DFT results

Calculations on a neutral vanadium-site vacancy in VAl4O7 (Cmcm, orthorhombic) (48-atom simulation cell) with PBEsol yield a calculated energy gap between occupied and unoccupied states of 0.000 eV. Calculations on a sheet of CoSeBr (C2/m) (2 layers) with r2SCAN+rVV10 yield a mean NN distance of 2.370 Å, a separation of the outermost nuclei along the surface normal of 8.717 Å and a mean spacing of neighbouring layers of 5.894 Å. Calculations on the (010) surface of TiNiCu2 (P2_1/m, monoclinic) (film thickness 7.5 Å) with PBEsol yield a work function φ of 4.2 eV. Calculations on the (010) surface of Ru3Pt2Ag (Cm, monoclinic) (film thickness 5.4 Å) with HSE06 yield an electronic density of states near the Fermi level (within about 0.2 eV) of 0.595 states/eV per atom.